We ran rev-vdW-DF2//r2SCAN+rVV10 on the reaction HfCl4 → HfCl3* + Cl* on clean platinum (111) surface (1.07 nm² cell) (remark: r2SCAN+rVV10 missed its lab check on barriers; its electronic state is in doubt) and found that its transition-state energy relative to the adsorbed state is 0.29 eV and its saddle-point energy relative to the isolated reactants is -1.20 eV.

We ran HSE06-D3(BJ)//r2SCAN+rVV10 with a ωB97M-V cluster correction on the etch step (*O)3SiF + H2O(g) → (*O)2SiF(OH) + *OH (H2O breaking the Si-O back bond) on α-cristobalite SiO2(101) with a surface F concentration of 4.9 × 10¹⁴ atoms/cm² (1.63 nm² cell) (remark: r2SCAN+rVV10 missed its lab check on barriers) and found that its ΔE‡ relative to the adsorbed reactants is 1.36 eV, its ΔE_TS vs. isolated reactants is 1.08 eV, its activation energy of the reverse reaction is 0.69 eV and its largest energy rise from any state to a later one on the reaction profile (overall barrier) is 1.36 eV.

We ran HSE06-D3(BJ)//r2SCAN+rVV10 with a ωB97M-V cluster correction on the etch step (*N)SiF3 + HF(g) + NH3(g) → *NH + NH3(g) + SiF4(g) (HF breaking the last Si-N back bond, with NH3 as the proton's relay; once the site has reacted with 2 HF) on β-Si3N4(0001) with 6.0 OH and 6.0 NH per nm² (1.50 nm² cell) (remark: r2SCAN+rVV10 missed its lab check on barriers; a lower adsorbed state, with the proton already passed, may exist; a proton is already shared or passed in the adsorbed state; the surface is metastable, as it has a lower form) and found that its ΔE‡ relative to the adsorbed reactants is 1.28 eV.

When the etch step (*Si)(*SiH)2SiF + HF(g) → (*Si)(*SiH)SiF2 + *SiH2 (HF breaking the Si-Si chain bond) on (110)-oriented silicon in which every top surface atom carries one H atom (1.25 nm² cell) is calculated with HSE06-D3(BJ)//r2SCAN+rVV10 with a CCSD(T) cluster correction (remark: r2SCAN+rVV10 missed its lab check on barriers), the ΔE‡ relative to the adsorbed reactants is 2.21 eV, the ΔE_TS vs. isolated reactants is 1.97 eV and the activation energy of the reverse reaction is 2.30 eV.

We ran rev-vdW-DF2//r2SCAN+rVV10 on the reaction Mo(NtBu)2(NMe2)2 → Mo(NtBu)(NMe2)2* + NtBu* (Mo(NtBu)2(NMe2)2 = bis(tert-butylimido)bis(dimethylamido)molybdenum) on bare Cu(111) (1.48 nm² cell) (remark: r2SCAN+rVV10 missed its lab check on barriers) and found that its transition-state energy relative to the adsorbed state is 1.17 eV and its saddle-point energy relative to the isolated reactants is -0.06 eV.

When the reaction O-H* + (O)2MoF4* → (O)3MoF3* + HF (later ligand exchange; following O-H* + MoF6 → O-MoF5* + HF and then O-H* + O-MoF5* → (O)2MoF4* + HF; the grafted Mo is bonded to two O and one OH of the surface) on OH-terminated α-Al2O3(0001) with a bridging-OH coverage of 15.3 per nm² (1.37 nm² cell) is calculated with r2SCAN+rVV10 (remark: this method missed its lab check on barriers), the energy barrier is 0.80 eV, the activation energy of the reverse reaction starting from the adsorbed products is 0.45 eV and the max(E_j − E_i) over all states i and later states j of the reaction path, including the desorbed state is 1.06 eV.

When the reaction OH* + aniline → NHPh* + H2O on hydroxylated h-La2O3(0001) with 10.0 OH nm⁻² (1.20 nm² cell) is calculated with ωB97M-V//r2SCAN+rVV10 (remark: r2SCAN+rVV10 missed its lab check on barriers; includes a rearrangement of the surface; the slab has a lower form; the surface has many forms, and lower ones may exist), the transition-state energy relative to the adsorbed state is 0.52 eV.

When the etch step *WOCl + *Cl → WOCl2(g) (the W is an adatom, and takes Cl from the terrace) on W(110) with 3.5×10¹⁴ Cl/cm² on its terrace (1.13 nm² cell) is calculated with RPBE//r2SCAN+rVV10 (remark: not checked against measurements), the reaction barrier is 0.86 eV and the backward barrier from an intermediate is 0.01 eV.

We ran RPBE//r2SCAN+rVV10 on the reaction In(CH3)3(g) → In(CH3)2* + CH3* (dissociative adsorption; In(CH3)2 goes to the P atom and CH3 to the In atom) at the two atoms of one dimer (bare In and bare P) on pristine mixed-dimer-terminated InP(001)-2×4 (2.77 nm² cell) (remark: r2SCAN+rVV10 missed its lab check on barriers) and found that its forward reaction barrier from the adsorbed state is 0.26 eV, its energy of the transition state above the separated reactants is 0.11 eV and its reverse reaction barrier is 0.78 eV.

When the reaction O-H* + Hf(MeCp)2Me2 → O-Hf(MeCp)2Me* + CH4 (Hf(MeCp)2Me2 = dimethylbis(methylcyclopentadienyl)hafnium) at a full inhibitor layer of bis(dimethylamino)dimethylsilane (bound by SiMe2(NMe2)2 + H* → SiC4H12N* + C2H7N; 1.7 per nm²) on a-HfO2 (6.7 OH/nm²) (1.19 nm² cell) is calculated with ωB97M-V//r2SCAN+rVV10 (remark: not checked against measurements; crowded by its periodic images; one patch of a glass that a learned potential made), the transition-state energy relative to the adsorbed state is 1.68 eV.

When the reaction I* + H* → HI(g) (recombinative desorption) at two bonded surface atoms (Ge-I and Ge-H) on otherwise hydrogen-covered silicon (110) surface (1.25 nm² cell) is calculated with HSE06-D3(BJ)//r2SCAN+rVV10 with a ωB97M-V cluster correction (remark: r2SCAN+rVV10 missed its lab check on barriers), the energy barrier is 2.15 eV, the activation energy of the reverse reaction starting from the adsorbed products is 0.09 eV and the max(E_j − E_i) over all states i and later states j of the reaction path, including the desorbed state is 2.57 eV.

When the reaction CH3* + H* → CH4(g) (recombinative desorption) at two bonded surface atoms (Ga-CH3 and As-H) on otherwise adsorbate-free GaAs(110) surface (1.35 nm² cell) is calculated with r2SCAN+rVV10 (remark: this method missed its lab check on barriers; a higher saddle may lie on the way), the energy barrier is 1.54 eV and the activation energy of the reverse reaction starting from the adsorbed products is 1.87 eV.

We ran rev-vdW-DF2//r2SCAN+rVV10 on the reaction N-H* + Ru(PhEt)(Et-chd) → N-Ru(PhEt)(Et-chd·H)* (Ru(PhEt)(Et-chd) = (1-ethyl-1,4-cyclohexadiene)(ethylbenzene)ruthenium) on AlN(0001) with three NH2 and one NH3 per four surface Al atoms (1.00 nm² cell) (remark: r2SCAN+rVV10 missed its lab check on barriers; a lower path may exist; crowded by its periodic images; the polar slab has an unscreened field) and found that its transition-state energy relative to the adsorbed state is 2.75 eV.

When the reaction Ge-H* + SiH3Cl → Ge-SiH3* + HCl on H/Ge(100)-(2×1) at one H per dimer atom (1.28 nm² cell) is calculated with r2SCAN+rVV10 (remark: this method missed its lab check on barriers), the transition-state energy relative to the adsorbed state is 1.69 eV and the saddle-point energy relative to the isolated reactants is 1.42 eV.

When the reaction [C5H7O2]* + Mo(C6H6)2 → [C5H7O2]Mo(C6H6)* + C6H6 at a full inhibitor layer of acetylacetone (enol) (bound by Hacac → C5H7O2* + ½ H2; 3.3 per nm²) on clean molybdenum (110) surface (1.54 nm² cell) is calculated with rev-vdW-DF2//r2SCAN+rVV10 (remark: not checked against measurements; from a constrained structure, not a true saddle; the true top may be higher), the transition-state energy relative to the adsorbed state is 1.66 eV.

We ran rev-vdW-DF2 on r2SCAN+rVV10 geometries on the reaction Si-Si + NH3 → Si-NH2 + H-Si of one molecule with one Si-Si bond in SiOₓ glass (x = 1.5, simulated as Si44O66) (at one 2.33 Å bond picked as typical, with the attacked Si bonded to 3 O and 1 Si, and the leaving Si to 1 O and 3 Si at angles of 104°, 108° and 114° to the bond) (remark: barely checked against measurements; the glass is a bond-switching model; other bonds change too; probably about 0.2 eV too low, to judge by coupled cluster on molecules; the highest of 2 saddles; includes the molecule's move from another atom, where it may react more easily) and found that its E_act with respect to the molecule's most favorable state next to the bond is 2.60 eV.

We ran optB88-vdW//r2SCAN+rVV10 on the reaction Ru(EtCp)2 → C14H17Ru* + H* (by C-H scission; Ru(EtCp)2 = bis(ethylcyclopentadienyl)ruthenium) on clean ruthenium (0001) surface (1.01 nm² cell) (remark: r2SCAN+rVV10 missed its lab check on barriers; a higher saddle may lie on the way; crowded by its periodic images; the adsorbed molecule has a nearly broken bond) and found that its transition-state energy relative to the adsorbed state is 0.50 eV.

When the reaction GaH(g) + NH2* → NH(GaH2)* (insertion in a surface bond) at a surface In atom on H/InN(0001), with the reaction site excluded from the H coverage (H on three top atoms in four, a neighbouring In bears H, 1.30 nm² cell) is calculated with HSE06-D3(BJ)//r2SCAN+rVV10 (remark: not checked against measurements; a lower path may exist; the surface rearranged as it relaxed), the forward reaction barrier from the adsorbed state is 2.79 eV, the energy of the transition state above the separated reactants is -0.22 eV and the reverse reaction barrier is 1.55 eV.

We ran optB88-vdW//r2SCAN+rVV10 on the reaction Hf(OiPr)4 → Hf(OiPr)3* + OiPr* (with further changes of bonds; Hf(OiPr)4 = tetraisopropoxohafnium) on bare C54-TiSi2(001) (1.57 nm² cell) (remark: r2SCAN+rVV10 missed its lab check on barriers; a higher saddle may lie on the way; a lower path may exist; includes a rearrangement of the surface; other bonds change too; the slab has a lower form) and found that its transition-state energy relative to the adsorbed state is 0.70 eV.

When the reaction Ru(chd)(CO)3 → Ru(chd)(CO)2* + CO* (Ru(chd)(CO)3 = tricarbonyl(1,3-cyclohexadiene)ruthenium) at a full inhibitor layer of acetic acid (bound by AcOH → C2H3O2* + ½ H2; 5.6 per nm²) on clean TiN(100) (1.78 nm² cell) is calculated with r2SCAN+rVV10 (remark: not checked against measurements; from a constrained structure, not a true saddle; its electronic state is in doubt), the transition-state energy relative to the adsorbed state is 3.59 eV.

We ran rev-vdW-DF2//r2SCAN+rVV10 on the reaction C3H9OSi* + H2O → C3H10OSi + OH* at a full inhibitor layer of (dimethylamino)trimethylsilane (bound by SiMe3(NMe2) + H* → SiC3H9* + C2H7N; 2.7 per nm²) on a-MoO3 surface (4.1 OH nm⁻²) representing the native oxide of molybdenum (1.46 nm² cell) (remark: r2SCAN+rVV10 missed its lab check on layers' densities and losses; a higher saddle may lie on the way; one patch of a glass that a learned potential made) and found that its transition-state energy relative to the adsorbed state is 0.53 eV and its saddle-point energy relative to the isolated reactants is 0.19 eV.

When the reaction H(g) + F* → HF(g) (abstraction by a radical) at a surface C atom at a step's edge on otherwise H-terminated 4H-SiC(0001) with bilayer steps (a neighbouring C bears H, 2.62 nm² cell) is calculated with RPBE//r2SCAN+rVV10 (remark: r2SCAN+rVV10 missed its lab check on barriers; a barrierless path may exist), the forward reaction barrier from the adsorbed state is 0.47 eV, the energy of the transition state above the separated reactants is 0.57 eV, the activation energy of the reverse reaction starting from the adsorbed products is 2.57 eV and the max(E_j − E_i) over all states i and later states j of the reaction path, including the desorbed state is 0.57 eV.

We ran rev-vdW-DF2//r2SCAN+rVV10 on the reaction In(CH3)3(g) + NH2* → NH(In(CH3)2)* + CH4(g) (exchange with a surface group; the two bonds swap partners) at a surface Ga atom on H/GaN(0001), with the reaction site excluded from the H coverage (H on three top atoms in four, a neighbouring Ga bears H, 1.05 nm² cell) (remark: not checked against measurements; a higher saddle may lie on the way; the saddle covers only a later part of the step; the surface rearranged as it relaxed) and found that its forward barrier from an intermediate state is 1.74 eV, its energy of the transition state above the separated reactants is -0.67 eV, its backward barrier from an intermediate is 0.65 eV and its max(E_j − E_i) over all states i and later states j of the reaction path, including the desorbed state is 1.74 eV.

We ran HSE06-D3(BJ)//r2SCAN+rVV10 on the reaction OH* + AcOH → OAc* + H2O (AcOH = acetic acid) on amorphous Ta2O5 with 4.7 OH per nm² (1.27 nm² cell) (remark: r2SCAN+rVV10 missed its lab check on barriers; an approximate top, which may be no true saddle; one patch of a glass that a learned potential made; the slab has a lower form) and found that its transition-state energy relative to the adsorbed state is 0.44 eV and its saddle-point energy relative to the isolated reactants is -1.07 eV.

When the ligand transfer F* + TiCl4 → Cl* + TiFCl3, which hands Cl to a top Zn atom (originally bonded to 5 F) on ZnF2 (110) surface (1.65 nm² cell) is calculated with HSE06-D3(BJ)//r2SCAN+rVV10 (remark: r2SCAN+rVV10 missed its lab check on barriers; a lower path may exist; the saddle may be that of another motion), the energy barrier referenced to an intermediate is 1.31 eV, the ΔE_TS (relative to the separated reactants) is -0.67 eV, the backward barrier from an intermediate is 1.00 eV and the largest cumulative energy rise from any state to a later one on the reaction and desorption pathway is 1.58 eV.

When the reaction Mg(C5H5)2(g) + H* → MgC5H5* + C5H6(g) (exchange with a surface group; the molecule's C atom bonds to the surface group's H atom, and the rest of the molecule stays on the surface) at a surface Ga atom on In0.25Ga0.75N(0001) with adsorbed H (H on three top atoms in four, 1.11 nm² cell) is calculated with rev-vdW-DF2//r2SCAN+rVV10 (remark: not checked against measurements; one random arrangement of the alloy), the forward barrier from an intermediate state is 1.08 eV, the energy of the transition state above the separated reactants is 0.11 eV, the backward barrier from an intermediate is 0.44 eV and the max(E_j − E_i) over all states i and later states j of the reaction path, including the desorbed state is 1.43 eV.